[rev-vdW-DF2//r2SCAN+rVV10] glassy GaF3, reaction Ga(C2H5)2* + F* + C2H6(g) → Ga(C2H5)3* + HF(g) at a top Ga atom (originally bonded to 5 F), 1.39 nm² cell (remark: not checked against measurements; a state may be metastable; one site of one small amorphous model): reaction energy of ligand uptake = 1.46 eV
[HSE06-D3(BJ)//r2SCAN+rVV10] fluorinated m-HfO2(-111) with 18.3 F/nm², reaction Hf(acnac)2* + F* + Hacnac(g) → Hf(acnac)3* + HF(g) (acnac = 4-iminopent-2-en-2-olate) at a top Hf atom (originally bonded to 6 F; already out on the surface, 6.3 Å from its lattice site), in a rebuilt form of the surface, 1.31 nm² cell (remark: not checked against measurements; crowded by its periodic images; includes a rearrangement of the surface; the surface has many rebuilt forms, and lower ones may exist; the surface is metastable, as it has a lower form): reaction energy of ligand uptake = 0.47 eV